Calculated properties

Formula, Symmetry, Case, Method, Remark, Result
HfO2, Pca21, "C on O's site next to Si on Hf's site, charge +1, at a 4-fold site of O, C1 symmetry, local vibrational mode: the 3rd highest of 4", DFT-r2SCAN, "its lab check passed, but had no case like this", ¹²C→¹³C isotope shift of the harmonic frequency for the defect's C atom -2.7 cm⁻¹; Δω_harm (²⁸Si→³⁰Si at defect Si) -5.1 cm⁻¹; change in harmonic vibrational frequency on ¹⁸O labelling of one ¹⁶O lying 1.66 Å from the Si of the defect -8.2 cm⁻¹
Ir(Me-amd)(CO)2(g) + H(g) → Ir(CH3NC(CH3)NCH2)(CO)2(g) + H2(g), -, "Me-amd: N,N'-dimethylacetamidinate", PBE0-D3(BJ)//ωB97X-D3(BJ), the same calculation in ωB97M-V missed its lab check on activation energies, activation enthalpy ΔH‡ at 298 K for the doublet pathway from isolated reactants -2.0 kJ/mol
"indium zinc oxide (amorphous, 2 In per 1 Zn)", -, "O atom (neighbours Zn at 2.04 Å (which has 4 O), In at 2.15 Å (6 O), In at 2.17 Å (5 O), In at 2.42 Å (6 O); 3.99 Å from the defect) at an O vacancy holding one H (charge +1; as H on metal; the missing O was bonded to 3 In; nearest metals In at 2.1 Å, In at 2.2 Å, In at 2.5 Å, Zn at 3.1 Å and Zn at 3.1 Å)", HSE06 ΔSCF on r2SCAN geometries, "not checked against measurements; a learned potential made the glass; without the cell's charged background, about 0.2 eV higher per unit of positive charge", O 1s XPS binding energy shift vs. the mean over O atoms in the defect-free film 0.62 eV
vanadium nitride (VN), Fm-3m, "under (001)[110] shear, all other stress components relaxed", DFT-r2SCAN, "in r2SCAN the structure is unstable, or nearly so, even before it's strained; run without spin, though a magnetic state lies lower at the highest stress", elastic strain energy per atom at a shear strain of 21% 138.6 meV/atom; elastic strain energy per atom at a shear strain of 24.5% 182.1 meV/atom; elastic strain energy per atom at a shear strain of 28% 232.2 meV/atom; elastic strain energy per atom at a shear strain of 31.5% 288.4 meV/atom; elastic strain energy per atom at a shear strain of 35% 350.4 meV/atom; elastic strain energy per atom at a shear strain of 38.5% 415.6 meV/atom
"vacancy-compensated Si-doped Al0.75Sc0.25N in the layered hexagonal phase, kept flat, with 6.25% Si and 2.08% vacancies per cation site", -, "Al32Sc12Si3N48 SQS supercell, one configuration, coherent with wurtzite (0001) at +3% biaxial strain", DFT-PBEsol, not checked against measurements, "energy difference from the wurtzite film, E − E_film(wurtzite) 86.3 meV per formula unit"
α-quartz O2Si, -, "substitutional lead impurity at the silicon site, charge -1, spin 1/2, about C1 symmetry, nucleus: Si with 4 O at 1.57 to 1.63 Å, 3.39 Å from the atom with the most spin", DD-PBE0 on HSE06 geometries, -, net spin within the atom's Voronoi cell 0.004 electrons
bare Al(111), -, "surface Al atom (bonded to 6 Al, and to Cl of the adsorbate; 0.3 Å above the adsorbate-free surface's top heavy atom) beside the adsorbed product of the step SiCl4 → SiCl3* + Cl*, coverage 0.91 per nm²", RPBE ΔSCF on r2SCAN+rVV10 geometries, "its lab check passed, but had no case like this; the product may have lower forms", "Al 2p3/2 BE (vs. EF, one-point calibration to experiment) 73.04 eV; Al 2p3/2 binding energy shift relative to the substrate peak 0.40 eV"
Si-I, -, "pair made of bismuth at a substitutional site and a silicon interstitial, μ_tot(q = +2) = 1 μB, μ_tot(q = +1) = 0 μB, q = +2 in a metastable atomic configuration", HISS, one charge is never the lowest (negative U); the pair isn't bound at some charges; such values missed their lab check, vertical emission energy for recombination of a conduction band electron with the defect in charge state +2 0.72 eV; vertical optical transition energy for hole ionization at q = +2 0.70 eV
reaction Ti(CH3)2Cp2(g) + 4 SiH3Cl(g) → TiSi2(s) + 2 SiCl2(g) + 5 C2H4(g) + 2 CH4(g), -, -, rev-vdW-DF2, "this method missed its lab check, putting depositions too far uphill", ΔE_elec of reaction 0.87 eV; Gibbs free energy change at 200 °C for gaseous reactants and products each at 1 bar -1.65 eV; Gibbs free energy change at 300 °C for gaseous reactants and products each at 1 bar -2.28 eV; Gibbs free energy change at 400 °C for gaseous reactants and products each at 1 bar -2.88 eV
HCl-modified (0.9 nm⁻²) reconstructed a-Al2O3 surface with OH, -, "recoil ejection of AlCl from the surface, kick along the outward normal to the group fragment of 1 Al and 1 Cl as a whole, which has 4 Al-O bonds to the surface and whose Al lies 2.50 Å below the highest atom, 1.11 nm² cell at 0 K, one trajectory after a recoil of 20.39 eV", r2SCAN molecular dynamics, a learned potential made the glass, potential energy gain after 65.42 fs 13.99 eV; potential energy gain after 80.42 fs 14.79 eV; potential energy gain after 93.92 fs 15.23 eV
amorphous GeO2, -, "one HF molecule, at one cell's bottleneck, in a ring of 9 Ge and 9 O atoms, centred 2.43 Å from the nearest atom of the undisturbed glass, closest contact H to O 1.75 Å", r2SCAN+rVV10, a learned potential made the glass, diffusion jump length λ 3.3 Å; maximum net displacement of a glass atom in the jump over the barrier 0.6 Å; single-jump Ea from the less stable side (coarser settings) 0.35 eV; energy barrier for that single jump from its lower-energy side at coarser settings 0.35 eV
bond scission step MoO2NBr* → MoO2Br* + N* on the Mo/N-terminated (001) facet of β-Mo2N, -, -, harmonic transition-state theory on RPBE//rev-vdW-DF2, -, "log10 of the rate constant of the forward reaction in s⁻¹ at 200 °C 4.5; log10 of the rate constant of the forward reaction in s⁻¹ at 300 °C 6.0; log10 of the rate constant of the forward reaction in s⁻¹ at 400 °C 7.1; log₁₀(k_−1/s⁻¹), reverse step, per site with θ = 1 for each reacting adsorbate, T = 300 °C 3.6"
nonpolar o-phase (Pbcn) Hf0.5Zr0.5O2 (111) film with 5 layers of metal ions and vacuum on both sides, -, "planes indexed in a 4.9 × 5.7 × 5.2 Å lattice, alternating hafnium and zirconium planes, NH replacing oxygen at 2 site(s) per 48 Å² on each face", r2SCAN+rVV10, not checked against measurements; it may have no barrier to the lower form; only metastable, "γ_surf (mean of both faces, relative to the crystal and free NH3 and H2O at 0 K) 2.42 J m⁻²; energy above the monoclinic bulk (space group P21/c), with NH3 and H2O referenced to the free molecules at 0 K 860.9 meV per cation; energy relative to the most stable structure found for this film 131 meV per cation"
luzonite-type AlAs4Ga3, -, "substitutional erbium impurity at the gallium site, ordered alloy, chemical potentials referenced to the elemental phases", r2SCAN with HSE06 band edges, the guest's 4f shell is frozen; not checked against measurements, formation energy ΔEf with the Fermi level at the center of the bandgap -0.50 eV; stable charge state q at midgap EF 0.00 e
intermetallic Al3Zr, I4/mmm, "freestanding (101) thin film (t = 0.83 nm), D0₂₃ structure, symmetric Al-terminated slab of 17 layers, cut 0.49 Å above the next Al atomic plane", DFT-r2SCAN, not checked against measurements, "E − E_bulk per atom (0 K, μ of excess atoms set to that of metallic Al) 0.497 eV per atom; 0 K surface excess energy per nominal area with a metallic Al reservoir for off-stoichiometric atoms 1.92 J m⁻²"
non-crystalline In–Ga–Zn oxide with [In]:[Ga]:[Zn] = 2:1:2, -, "Zn atom (bonded to 3 O and 1 H; to 4 O without the defect; 1.78 Å from the defect) at an O vacancy holding two H (charge 0; as two H on metals; the missing O was bonded to 1 In, 1 Ga and 1 Zn; nearest metals Ga at 1.7 Å, Zn at 2.1 Å, In at 2.2 Å, Zn at 3.4 Å and Ga at 3.5 Å)", LAK on r2SCAN geometries, such values missed their lab check; a learned potential made the glass, zinc-67 quadrupolar coupling C_Q -29.6 MHz
"threefold-coordinated Si atom bonded to two Si and one O, close to the Al2O3/Si(001) interface", -, "0.6 Å into the Si from interface 2, the lower (001) face of Si against Al2O3, total charge 0, reaction: Si• + HCl → Si-Cl + H", HISS, "one path at one site in one model; the released atom ends up bonded, not free; an end point may not be fully relaxed; more than one step, with one saddle converged; not checked against measurements", ΔE‡ (forward) 0.07 eV; ETS − EFS 1.40 eV
C, Fd-3m, "pair made of magnesium at a substitutional site and the hydrogen interstitial, charge +1, spin 1, about C3v symmetry, nucleus: C with 4 C at 1.50 to 1.55 Å, 2.34 Å from the atom with the most spin, mean of 3 alike", DD-PBE0 on HSE06 geometries, -, ¹³C isotropic hyperfine parameter a_iso 7.46 MHz; dipolar ¹³C hyperfine coupling constant T (A∥ = a_iso + 2T) 1.84 MHz; net spin within the atom's Voronoi cell 0.025 electrons
"indium gallium oxide (amorphous, 1 In per 5 Ga)", -, "O atom (neighbours Ga at 1.82 Å (which has 4 O), Ga at 1.89 Å (5 O), Ga at 1.89 Å (4 O); 3.89 Å from the defect) at interstitial H (charge -1; as H on metal; nearest metals Ga at 1.6 Å, Ga at 2.3 Å, Ga at 2.4 Å, Ga at 2.9 Å and In at 3.2 Å)", r2SCAN ΔSCF, "not checked against measurements; a learned potential made the glass; usually not the lowest form at this charge; without the cell's charged background, about 0.2 eV higher per unit of positive charge", O 1s XPS binding energy shift vs. the mean over O atoms in the defect-free film 0.07 eV
wurtzite GaN, -, "pair made of a substitutional aluminum impurity at the gallium site and a vacant gallium site, charge -3, C1 symmetry, atom: the defect's Al, with 4 N as neighbours", DFT-r2SCAN, -, highest local vibrational mode (LVM) frequency with only this atom allowed to move 538 cm⁻¹; second-highest vibrational wavenumber from the single-atom partial Hessian (all other atoms frozen) 450 cm⁻¹; Einstein wavenumber along the softest principal axis (all other atoms fixed) 424 cm⁻¹
"transfer of one H atom from adsorbed cyclo[C(CHCH3)CHCHCHCH] to the surface, giving cyclo[C(CHCH2)CHCHCHCH]*, on the aluminum-terminated (100) facet of NiAl", -, -, RPBE//rev-vdW-DF2, not checked against measurements, "surface reaction energy ΔE, each adsorbate in its own cell -0.23 eV"
"gallium zinc oxide (amorphous, 1 Ga per 1 Zn)", -, "Ga atom (neighbours O at 1.77, 1.82 and 1.88 Å; H at 1.60 Å; nearest metal Zn at 2.93 Å; 1.59 Å from the defect) at an O vacancy holding one H (charge +1; as H on metal; the missing O was bonded to 2 Ga and 1 Zn; nearest metals Ga at 1.6 Å, Ga at 2.0 Å, Zn at 2.5 Å, Zn at 3.1 Å and Zn at 3.3 Å)", LAK ΔSCF on r2SCAN geometries, "not checked against measurements; a learned potential made the glass; without the cell's charged background, about 0.2 eV higher per unit of positive charge", Ga 2p XPS binding energy shift vs. the mean over Ga atoms in the defect-free film 0.23 eV
pristine AlN (10-10) facet, -, "C atom (in C6H16NSi; bonded to 3 H and C; C-C 1.53 Å) of reacted SiH3(NiPr2) (split into C6H16NSi (on Al and N) and H (on Al)), at a coverage of 1.08/nm²", HSE06 ΔSCF on r2SCAN+rVV10 geometries, "its lab check passed, but had no case like this; other products may be lower", "C 1s core ionization energy (relative to the vacuum level of the surface with no adsorbate, calibrated using one experimental peak) 289.99 eV"
unsupported 8-cation-layer (011) slab cleaved from ferroelectric o-ZrO2 (Pca21), -, "polar c axis, NH2⁻ groups added to the positive face and H⁺ ions to the negative face, 1 of each per 38 Å² surface cell", one-shot HSE06 on r2SCAN+rVV10 orbitals and geometries, not checked against measurements; the bare film is only metastable, "reaction energy relative to the bare film per pair of charges added to the surfaces, with uptake of NH3 (negative if favorable) -1.773 eV"
clean (0001) surface of ruthenium, -, "surface Ru atom (bonded to 9 Ru, and to Ni of the adsorbate; level with the adsorbate-free surface's top heavy atom; one of 2 alike) beside intact adsorbed NiCp2, at a coverage of 0.99/nm²", r2SCAN on r2SCAN+rVV10 geometries, "partly dissociated, with a bond stretched by over 18%", Ru Bader charge (ground state) -0.02 e; Bader charge of Ru with the core hole (hole charge included) -0.32 e
the reaction HCHO* → HCO* + H* on Ir(111) precovered with 1.9 (Cp) per nm², -, 1.61 nm² cell, rev-vdW-DF2, the layer has a lower arrangement that the search missed; the saddle is mainly another motion than the bond's breaking, C-H bond length in the transition state (breaking bond) 1.17 Å; magnitude of the TS imaginary frequency with the slab atoms held fixed 159 cm⁻¹; net adsorbate charge at the transition state from Bader analysis -0.51 e; ZPE difference between transition state and initial state -0.08 eV
amorphous In-Ga oxide (In:Ga = 1:2), -, "O atom (bonded to 1 In and 2 Ga; 3.44 Å from the defect) at an O vacancy (charge 0; the missing O was bonded to 2 In and 1 Ga; nearest metals In at 1.6 Å, Ga at 1.8 Å, In at 2.7 Å, Ga at 3.0 Å and Ga at 3.3 Å)", DFT-r2SCAN, such values missed their lab check; a learned potential made the glass, ¹⁷O quadrupolar coupling constant C_Q 5.53 MHz; ηQ 0.77
Al-site Mg near the a-Al2O3/a-InGa3Zn2O8 interface, -, "interface 1, depth 0.0 Å into a-InGa3Zn2O8, 5 oxygen neighbors", TASK, one site in one model; one charge is only metastable; the glass itself may hold the carrier; involves a charge at which the stack's own anions bond to each other; the same calculation in HSE06 missed its lab check, thermodynamic transition level ε(+1/0) relative to the valence band maximum of amorphous InGa3Zn2O8 -0.41 eV; thermodynamic transition level ε(+1/-1) relative to the valence band maximum of amorphous InGa3Zn2O8 -0.32 eV
"chlorinated rutile TiO2(110), with 2.6 terminal Cl and 2.6 bridging Cl per nm²", -, "O atom (bonded to Ru; one of 2 alike) of intact adsorbed RuO4, coverage 0.87 per nm²", r2SCAN ΔSCF on r2SCAN+rVV10 geometries, not checked against measurements, "O 1s BE shift, initial-state part (reference: O bonded to Ru in gas-phase RuO4) 1.33 eV"
a-HfO2-coated a-InGaZnO4, -, Hf atom (bonded to 6 O at 1.98 to 2.34 Å; 2.3 Å from the defect's centre; 0.8 Å into the amorphous HfO2 from the interface) at an O vacancy (charge 0; 1.9 Å into the amorphous HfO2 from the interface) in a stack, r2SCAN ΔSCF on HSE06 geometries, atoms' shifts narrowly missed their lab check; one small model of the interface; includes a wider rearrangement of the stack; atoms move off their sites; the carrier is trapped on other atoms nearby; the frozen core made Hf's shifts 21% too large in test molecules, "Hf 4f core-electron binding energy shift (ΔCEBE), zeroed at the interior average of the amorphous HfO2 film without the defect -0.44 eV"
vacant oxygen site near the boundary between the Al2O3 overlayer and indium-terminated InAs(001), -, "3.2 Å into the amorphous Al2O3 from interface 2, the lower cation-terminated (001) face of InAs against Al2O3, at a site bonded to 3 Al", DFT-HSE06, one site in one model, net spin magnetic moment in charge state 0 0.00 Bohr magnetons; minimum Al–Al distance across the vacancy (q = 0) 2.68 Å
wet-etch step in which HF in water breaks the In-As bond of the InAs cluster model In(OH)2(H2O)-AsH2, -, "2 extra explicit H2O, [etchant] = 1 M, incoming ligand coordinates to the metal first", PBE0-D3(BJ)/SMD//B3LYP-D4, "this method missed its lab check; the change with temperature is unreliable; the metal has fewer neighbors than in many solids, so may react far more easily than its film; the metal may hold too few waters; ωB97M-V's barriers on metals are below measured ones", log10(k_Eyring/s⁻¹) per bond at 80 °C with 1 mol/L etchant -1.2